crystal; space group; method; reflection dip wavelength λ_dip [nm]; dip reflectivity R_dip [%]
Ir₂SbY₅; I4/mcm, #140; r2SCAN; 420; 42
GeHgLa; C2/m, #12; r2SCAN; 520; 43
Fe₄TaY; F4̄3m, #216; r2SCAN; 420; 54
AlCa₂Ga₃Zn₄; P4̄m2, #115; r2SCAN; 440; 52
Ag₂CuIn; I4̄m2, #119; r2SCAN; 450; 59
GeNi₂Ti; P6₃/mmc, #194; r2SCAN; 720; 45
B₂Nb₃Sn₂Ti; P3m1, #156; r2SCAN; 670; 44
BaIr₂Sn₂; I4/mmm, #139; r2SCAN; 630; 42
HfRhRuTi; P4mm, #99; r2SCAN; 630; 46
HfInPd₂; Fm3̄m, #225; r2SCAN; 530; 30
Hf₆IrRh₅; Immm, #71; r2SCAN; 510; 30
C14 Mg₂Sr; P6₃/mmc, #194; r2SCAN; 520; 62
P₂RuSc₆; P6̄2m, #189; r2SCAN; 540; 36
Ga₂Li₂MgPd₂Zn; P4̄m2, #115; r2SCAN; 480; 35
AuNi₄Sc; F4̄3m, #216; r2SCAN; 410; 42
Au₅RhSc₆; Cmmm, #65; r2SCAN; 510; 24